DFT results

Hf3ZrO8 [I-42m], (114) surface
functional: r²SCAN
surface formation energy: 1.33 J/m2